Calculated properties

According to DFT (LDA), AlSb (P63/mmc) has a lowest optical phonon frequency at Γ (imaginary shown as negative) of 104.6 cm^-1.
According to SevenNet-l3i5 (machine-learned potential), Cs3BrI2 (P-3m1) has a volume of 57.2 Å3/atom.
According to PET-OMAD-S (machine-learned potential), HfSnO4 (Pmn2_1) (remark: without LO-TO splitting) has a top zone-centre optical mode of 666 cm^-1.
At the SevenNet-0 (machine-learned potential) level, CdBe3S4 (R3m) (at 0.5 GPa) shows a lowest optical phonon frequency at Γ (imaginary shown as negative) of 55.10 cm^-1.